Computed values

bilayer of BiTeI (Te-Bi-I from the bottom) in AbC BcA stacking, stacking notation starts at the bottom, capitals mark anions | HSE06-D3(BJ) on r2SCAN+rVV10 geometries (remark: not checked against measurements; sensitive to the layer spacing, which this method didn't relax) | energy relative to AbC AbC stacking 18.71 meV per unit cell
Al(CH3)2Cp adsorbed on Al-terminated Ni2Al3(10-11) | detailed balance with unit sticking on optB88-vdW//rev-vdW-DF2 (remark: the same calculation in rev-vdW-DF2 missed its lab check on binding energies; an adsorbate's ring lies on the surface, and has nearly left its metal) | log10 of the desorption rate constant in s⁻¹ (200 °C) -0.6 | log10 of the desorption rate constant in s⁻¹ (300 °C) 3.0 | log10 of the desorption rate constant in s⁻¹ (400 °C) 5.6
reaction HI* → H* + I* on Al-terminated θ-CuAl2(001) precovered with 6.8 I per nm², A = 1.46 nm² | harmonic transition-state theory on rev-vdW-DF2 (remark: this method missed its lab check on clean surfaces' barriers; the surface itself rearranges; the barrier may be too low, as DFT didn't follow the whole path) | log10 of the forward rate constant in s⁻¹ (200 °C) 5.3 | log10 of the forward rate constant in s⁻¹ (300 °C) 6.5 | log10 of the forward rate constant in s⁻¹ (400 °C) 7.4 | log10 of the backward rate constant in s⁻¹ (300 °C, per site at unit coverages) 6.0 | log10 of the reaction probability per collision from the gas (300 °C, if the layer doesn't block it) -6.0
*CCHCC → *CCCC + *H on the Al/Ru-terminated RuAl(110) facet | optB88-vdW//rev-vdW-DF2 (remark: not checked against measurements) | reaction energy (each species adsorbed separately) 0.24 eV
stepped silicon (001)-(2×1) surface, rebonded SB edge structure, all other surface sites capped by H, reaction SiH2CH3* + H* → SiH2* + CH4(g) (elimination from an adsorbed fragment; the group's CH3 leaves with the other site's H) at two neighbouring rebonded atoms at a step's foot (Si-SiH2CH3 and Si-H), surface supercell of 4.73 nm² | HSE06-D3(BJ)//r2SCAN+rVV10 (remark: not checked against measurements; other bonds change too; the path's product lies well above the lowest) | reaction energy (to the separated products) 1.19 eV | reaction energy (to the adsorbed products, before desorption) 1.00 eV | desorption energy of the gaseous product 0.19 eV
cubic lanthana, substitutional Pt impurity at the La site, 24d site, 6-fold O coordination, mean distance 2.45 Å | HSE06 (remark: spin-orbit coupling matters here, and is left out; less sure for a partly filled d or f shell; r2SCAN misplaces the host's 4f levels; the host's gap may be too narrow) | transition level above valence band (+3/+2) 0.65 eV | transition level below conduction band (+3/+2) 4.29 eV | transition level above valence band (+2/+1) 1.30 eV | transition level below conduction band (+2/+1) 3.64 eV | transition level above valence band (-1/-3) 2.99 eV | transition level below conduction band (-1/-3) 1.95 eV
TiN(111)/orthorhombic Hf0.5Zr0.5O2/TiN(111) stack with 5.6 additional O atoms per nm², Ti atom (bonded to 3 O at 2.04 to 2.20 Å and 3 N at 2.07 to 2.14 Å; bonded to the added O; in the electrode's outer plane that the polarization points away from) at interstitial O (1.5 Å into the orthorhombic Hf0.5Zr0.5O2 from the electrode's outer plane that the polarization points away from) in a stack | LAK ΔSCF on r2SCAN geometries (remark: atoms' shifts narrowly missed their lab check; one small model of the interface; the oxide has a head-to-head domain wall; includes a wider rearrangement of the stack; atoms move off their sites) | core-level Ti 2p binding-energy shift (relative to the same atom without the defect) 0.08 eV
rutile germania, substitutional Si impurity at the Ge site adjacent to a Ge vacancy, charge -2, spin 1, about C1 symmetry, nucleus: Si with 6 O at 1.76 to 1.81 Å, part of the defect, 5.4 Å from the atom with the most spin | PBEsol on HSE06 geometries (remark: the isotropic part lacks core polarization) | isotropic ²⁹Si hyperfine coupling a 10.8 MHz | axial ²⁹Si hyperfine coupling b (A∥ = a + 2b) -0.30 MHz
interstitial oxygen in amorphous gallium zinc oxide (Ga:Zn = 1:2), site that relaxes to a peroxide ion in charge state 0, with one O bonded to two Ga at 1.94 and 1.94 Å and the second O to two Zn at 2.05 and 2.06 Å | HSE06 (relaxed in HSE06) (remark: a learned potential made the glass; not checked against measurements, and a related check on crystals missed; one site in one model; a lower form exists; includes a lasting rearrangement of the glass) | transition level below conduction band (-1/-2) 1.64 eV | transition level above valence band (0/-2) 1.25 eV | transition level above valence band (-1/-2) 1.18 eV
MgO (Fm-3m), Ga on Mg's site next to Ga on Mg's site, charge -1, spin 1/2, about C2h symmetry, nucleus: Mg with 6 O at 2.01 to 2.12 Å, 4.45 Å from the atom with the most spin, mean of 2 alike | HSE06 (remark: this charge is never the stable one; the isotropic part lacks core polarization) | isotropic ²⁵Mg hyperfine coupling a -2.68 MHz | axial ²⁵Mg hyperfine coupling b (A∥ = a + 2b) -0.25 MHz
titanium trialuminide (I4/mmm), antisite mixing between the sublattices, D022 ordering, S = 0.89 on a scale where 1 is full order and 0 complete disorder, spin-polarized from parallel moments, frozen ions, averaged over all directions | LDA + Kubo-Greenwood on PBEsol geometries (remark: not checked against measurements; relaxed without spin) | residual resistivity of one spin channel alone (spin parallel to the starting moments) 210 μΩ cm | residual resistivity of one spin channel alone (spin antiparallel to the starting moments) 210 μΩ cm
reactant complex of the gas-phase insertion TaH3Cp2 + SiHCl → TaH2(SiH2Cl)Cp2, in the singlet electronic state | PW6B95-D3(BJ)//ωB97X-D3(BJ) (remark: not checked against measurements) | enthalpy at 298 K relative to the separated reactants -110.5 kJ/mol
bare Al(111), surface Al atom (bonded to 6 Al, and to F of the adsorbate; 0.3 Å above the adsorbate-free surface's top heavy atom) beside reacted SF6 (split into F3S (with no bond to the surface) and 3 × F (on Al)), coverage 0.91 per nm² | PBEsol ΔSCF on r2SCAN+rVV10 geometries (remark: its lab check passed, but had no case like this; other products may be lower) | core-level Al 2p3/2 binding energy (from the Fermi level, calibrated to one measured line) 72.91 eV | core-level Al 2p3/2 binding-energy shift (relative to the substrate's own line) 0.27 eV
Mo(N(CH3)2)4 adsorbed on Mo(321) pre-covered by 16.2 B atoms nm⁻², A = 1.67 nm² | optB88-vdW//rev-vdW-DF2 (remark: the same calculation in rev-vdW-DF2 missed its lab check on clean surfaces; includes a transfer of charge that depends on the cell, and is probably overstated) | adsorption energy (negative if bound) -1.70 eV
uncoated NiAl(110) substrate, ordered monolayer of the thiol C18H38S (R-SH → RS* + ½ H2, R = octadecyl), packing density 3.46 molecules/nm², 2 per supercell | rev-vdW-DF2 (remark: this kind of calculation missed its lab check) | monolayer thickness (from the uncoated surface's top atom to the molecules', not counting H) 15.6 Å
InAl3P4 (P-43m), Cr on In's site, an ordered alloy | HSE06 (remark: less sure for a partly filled d or f shell; the host's gap may be too narrow; this method missed its lab check) | transition level above valence band (+1/0) 0.45 eV | transition level below conduction band (+1/0) 1.95 eV | transition level above valence band (0/-1) 1.24 eV | transition level below conduction band (0/-1) 1.16 eV
uncoated RuO2(110) substrate, ordered monolayer of the phosphonic acid C6H7O3P (R-PO(OH)2 → RPO3H* + H*, R = phenyl, H* on a surface anion), packing density 2.55 molecules/nm², 1 per supercell | optB88-vdW on rev-vdW-DF2 geometries (remark: not checked against measurements; r2SCAN+rVV10's magnetism here may be an artefact; noisy by about 0.05 eV) | work function of the uncoated surface 5.75 eV
bixbyite indium(III) oxide (Ia-3), substitutional Mo impurity at the In site, charge +1, spin 1, on the In site with 6 O at a mean 2.19 Å, about C2 symmetry, nucleus: In with 6 O at 2.13 to 2.26 Å, 3.38 Å from the atom with the most spin, mean of 2 alike | HSE06 | quadrupole coupling eQVzz/h of ¹¹⁵In 114 MHz | field-gradient asymmetry η 0.81 | net spin on the atom (in its Voronoi cell) 0.009 electrons | net s spin on the atom (in its PAW sphere) 0.008 electrons | net p spin on the atom (in its PAW sphere) 0.003 electrons
wurtzite GaN (P63mc), Co on Ga's site, charge +2, no free-carrier scattering, 1e20 defects/cm³, averaged over directions | HSE06 (partly with r2SCAN force constants) + T-matrix and Boltzmann transport (remark: the same calculation in r2SCAN missed its lab check on dopants that give free carriers; the defect's scattering is probably a little low; the change in the bonds probably reaches beyond the atoms calculated; from a small supercell, whose images affect the defect strongly) | lattice thermal conductivity at 300 K (with only the defect's force-constant change) 162 W/(m K)
*CH3CCH → *CH2CCH + *H on the Co/Si-terminated CoSi2(110) facet | harmonic transition-state theory on RPBE//rev-vdW-DF2 | log10 of the forward rate constant in s⁻¹ (200 °C) 0.6 | log10 of the forward rate constant in s⁻¹ (300 °C) 2.7 | log10 of the forward rate constant in s⁻¹ (400 °C) 4.3 | log10 of the backward rate constant in s⁻¹ (300 °C, per site at unit coverages) 8.8 | log10 of the reaction probability per collision from the gas (300 °C) -1.0
4H-silicon carbide, substitutional Sc impurity at the Si site adjacent to a C interstitial, 4H polytype, charge 0, spin 1/2, on the quasi-cubic site of Si, about Cs symmetry, nucleus: Si with 4 C at 1.75 to 1.86 Å, 2.82 Å from the atom with the most spin | HSE06 (remark: the isotropic part lacks core polarization) | principal ²⁹Si hyperfine value (smallest in size) -70.5 MHz | principal ²⁹Si hyperfine value (middle in size) -71.3 MHz | principal ²⁹Si hyperfine value (largest in size) -109 MHz
a shorted capacitor of polar (Pca21) ZrO2 (001) between W(110) electrodes, 8 cation planes thick, bcc W strained to fit the film, abrupt single-domain model, polarization counted from cubic fluorite, with 1/2 O removed for each outermost cation at its top interface, polarized toward the top interface | HSE06 band edges on the r2SCAN+rVV10 line-up (remark: this method missed its lab check) | electron barrier (interface that the polarization points away from) 1.94 eV | electron barrier (interface that the polarization points toward) 1.75 eV | hole barrier (interface that the polarization points away from) 3.62 eV | hole barrier (interface that the polarization points toward) 3.81 eV
a single Cl adatom on monolayer MoTe2 | r2SCAN+rVV10 | distance to the nearest Te atom (at its lowest site) 2.65 Å | height above the clean surface's outermost atom (at its lowest site) 2.38 Å | Bader charge (at its lowest site) -0.51 e | magnitude of its Hirshfeld spin moment (at its lowest site) 0.32 μB
amorphous ternary oxide containing indium and gallium in a mole ratio of 1 to 5, O atom (bonded to 1 In and 2 Ga; 2.78 Å from the defect) at an O vacancy holding one H (charge +1; as H on metal; the missing O was bonded to 1 In and 2 Ga; nearest metals Ga at 1.8 Å, In at 2.3 Å, Ga at 3.0 Å, Ga at 3.6 Å and Ga at 3.7 Å) | r²SCAN (remark: such values missed their lab check; a learned potential made the glass; includes a lasting rearrangement of the glass) | quadrupole coupling C_Q of ¹⁷O 5.52 MHz | field-gradient asymmetry η 0.70
second transition state for aqueous HF cleaving the Si-Si bond of the Si model cluster SiF3-Si(OH)3, 3 further explicit waters, etchant at 1 mol/L, associative path; at this point: Si-Si breaks and H transfer | ωB97M-V/SMD//B3LYP-D4 | Si-Si Wiberg bond order (bond to the leaving group) 0.07 | intrinsic atomic orbital charge on the central Si 2.05 e | intrinsic atomic orbital charge on the leaving Si 0.91 e
additional Cl atom in a-TiN, in one cell, at the highest saddle of the easiest endless path, with nearby atoms Ti 2.34, Ti 2.39, Ti 2.44, N 2.55, N 2.60, Ti 2.62, N 2.68, Ti 2.97 Å away | r²SCAN (remark: a learned potential made the glass) | Bader charge of Cl -0.74 e | rough partial volume of Cl 13.4 Å³ | largest displacement of a host atom (one of N) 1.46 Å
cyclo[CH(SiCl)CHCHCHCH]* + * → cyclo[CH(Si)CHCHCHCH]* + Cl* on Ti5Si3(0001) (Si/Ti-terminated) | harmonic transition-state theory on rev-vdW-DF2 (remark: this method missed its lab check on barriers; the program warned about an electronic state) | log10 of the forward rate constant in s⁻¹ (200 °C) 12.3 | log10 of the forward rate constant in s⁻¹ (300 °C) 12.4 | log10 of the forward rate constant in s⁻¹ (400 °C) 12.4 | log10 of the backward rate constant in s⁻¹ (300 °C, per site at unit coverages) 1.4
a-SiCN:H with 21 at.% H (modeled as Si46N32C26H28), reaction Si-C + H2 → Si-H + H-C of one molecule with one Si-C bond, one site selected for low TS energy, d(Si–C) = 2.03 Å, attacked Si with 2 N and 2 C neighbors, leaving C with 4 Si, ∠Si–C–Si = 112°, 121°, 131° from the attacked bond | PBE0-D3(BJ) on r2SCAN+rVV10 geometries (remark: the same calculation in r2SCAN+rVV10 missed its lab check on reaction energies; the glass is a bond-switching model; this glass's gap and easiest reactions may be those of defects) | reaction energy (from the free gas and the empty glass, negative if favourable) -0.72 eV
initially bare amorphous HfO2, with O replaced by 2 Cl at 0.8 per nm², recoil ejection of HfCl from the surface, outward kick normal to the surface on all of HfCl including shared ligands, 5 Hf-O and 1 Cl-Hf bonds to the surface, Hf 1.50 Å below the highest atom, A = 1.19 nm², T = 0 K | r²SCAN (remark: not checked against measurements; a learned potential made the glass) | frozen-atom removal energy (to take neutral HfCl far away with every atom frozen) 20.54 eV
an N vacancy with added OH near the interface of Si3N4 on the polar faces of GaN, 1.2 Å into the amorphous Si3N4 from interface 1, the Ga face, (0001), of GaN against Si3N4 | HSE06 (remark: one site in one model; the passivant doesn't stay bonded at the defect; not checked against measurements) | passivation reaction energy (negative if exothermic) exchanging atoms with O2 molecules and H2 molecules (Fermi level at mid-gap of GaN) -6.12 eV | passivation reaction energy (negative if exothermic) from H2O, releasing 1/2 H2 (Fermi level at mid-gap of GaN) -3.50 eV
tantalum disilicide (P6222), substitutional K impurity at the Si site | r²SCAN | Bader charge of K 0.45 e | magnetic moment of K 0 μB | relaxation volume 15.7 Å³ | shortest K-Si distance 2.75 Å | shortest K-Ta distance 2.78 Å
polar orthorhombic (Pca21) ZrO2 with Mg on 6.25% of the cation sites and compensating vacancies on 3.12% of the O sites, clamped to the polar phase's (001) plane at +2% biaxial strain, in its own lowest orientation, one quasi-random Zr30Mg2O62 cell | HSE06 on r2SCAN+rVV10 geometries (remark: not checked against measurements) | highest filled level relative to the polar Pca21 film's (aligned at the anions) -0.01 eV | lowest empty level relative to the polar Pca21 film's (aligned at the anions) -0.02 eV